Simulation summary

titanium disilicide in Fddd, Re substituting for Si (Re_Si) by r²SCAN → Re Bader charge -0.88 e, local magnetic moment on Re 0 μ_B, defect relaxation volume 4.0 Å3, shortest Re-Ti interatomic distance 2.56 angstrom, shortest Re-Si interatomic distance 2.57 angstrom